First-principles data

Within HSE06 + SOC, p-type transport in La2AlN3 (space group C2/c, #15) is found to have a highest power factor over relaxation time (600 K) of 28 ×10¹⁰ W/(m K² s) and a highest power factor over relaxation time (900 K) of 37 ×10¹⁰ W/(m K² s). Co(CO3)(O2) (space group P1, #1) was studied in r2SCAN+U+rVV10, where its site moments (Co) equals 2.54 μB. KSn4(PO4)3 (space group R3c, #161) (absolute temperature 300 K) was studied in r2SCAN, where its lattice thermal conductivity within one 100 nm grain (a) equals 0.80 W/(m K), its lattice thermal conductivity within one 100 nm grain (b) equals 0.80 W/(m K) and its lattice thermal conductivity within one 100 nm grain (c) equals 0.87 W/(m K). The C–Ba complex (C_O–Ba_Hf) in monoclinic HfO2 was studied in HSE06, where its net spin moment (charge +1) equals 1 μB.